Simulation summary

LDA predicts that disodium selenate (Na2SeO4) (space group Fddd) (uniaxial strain ∥ [001]: +2.4%, transverse dimensions constant) has a calculated E_g of 3.10 eV.